* trigonal Ba3RuFe2O9 (space group P-3m1): DFT (PBEsol) elastic constant C13 85.46 GPa, elastic constant C33 300.6 GPa, elastic constant C44 78.94 GPa, largest on-site spin moment 2.949 Bohr magnetons, Voigt-Reuss-Hill Poisson ratio ν_VRH 0.264, aggregate compressional wave velocity V_P 6.280 km/s
* rhombohedral CdAt2 (space group R-3m): rVV10 elastic constant C13 12.42 GPa, elastic constant C33 28.02 GPa, elastic constant C44 5.83 GPa, Voigt-Reuss-Hill Poisson ratio ν_VRH 0.323
* tetragonal MnCo4 (space group I4/m): DFT (PBEsol) (remark: doubtful) elastic constant C13 146.6 GPa, elastic constant C33 315.3 GPa, elastic constant C44 201.5 GPa, largest on-site spin moment 1.820 Bohr magnetons, Voigt-Reuss-Hill Poisson ratio ν_VRH 0.219, aggregate compressional wave velocity V_P 6.438 km/s
* MnFe4PtNi4 (space group P4mm): DFT (PBEsol) elastic constant C13 152.9 GPa, elastic constant C33 318.2 GPa, elastic constant C44 141.5 GPa, largest on-site spin moment 2.671 Bohr magnetons, Voigt-Reuss-Hill Poisson ratio ν_VRH 0.271, aggregate compressional wave velocity V_P 5.789 km/s
* tetragonal Y2ScAg (space group P4/mmm): DFT (PBEsol) elastic constant C13 51.83 GPa, elastic constant C33 60.05 GPa, elastic constant C44 42.25 GPa, Voigt-Reuss-Hill Poisson ratio ν_VRH 0.319, aggregate compressional wave velocity V_P 4.020 km/s, polycrystalline transverse sound velocity 2.071 km/s
* trigonal ordered Cs0.5Rb0.5ZnP (space group P-3m1): DFT (PBEsol) elastic constant C13 9.96 GPa, elastic constant C33 60.88 GPa, elastic constant C44 16.81 GPa, Voigt-Reuss-Hill Poisson ratio ν_VRH 0.221, aggregate compressional wave velocity V_P 4.170 km/s, polycrystalline transverse sound velocity 2.495 km/s
* rhombohedral ordered Ga0.375Al0.625Sb (space group R3m): DFT (PBEsol) elastic constant C13 27.73 GPa, elastic constant C33 103.9 GPa, elastic constant C44 26.40 GPa, Voigt-Reuss-Hill Poisson ratio ν_VRH 0.263, Vickers hardness predicted by an empirical model 4.507 GPa
* tetragonal ordered Cd0.2Zn0.8Se0.8Te0.2 (space group I-4m2): DFT (PBEsol) elastic constant C13 48.97 GPa, elastic constant C33 78.55 GPa, elastic constant C44 33.00 GPa, Voigt-Reuss-Hill Poisson ratio ν_VRH 0.319, aggregate compressional wave velocity V_P 4.065 km/s, polycrystalline transverse sound velocity 2.095 km/s